Computed values

At the r2SCAN level, CaPtGaSn (space group C2/m) shows an interband ε2 (0.5 eV) of 40, an interband ε2 (0.75 eV) of 41, an interband ε2 (1 eV) of 27, an interband ε2 (1.25 eV) of 23, an interband ε2 (1.5 eV) of 19 and an interband ε2 (2 eV) of 16.

According to r2SCAN, MgPtZn (space group Cmcm) has an interband ε2 (0.5 eV) of 54, an interband ε2 (0.75 eV) of 21, an interband ε2 (1 eV) of 19, an interband ε2 (1.25 eV) of 24, an interband ε2 (1.5 eV) of 16 and an interband ε2 (2 eV) of 9.3.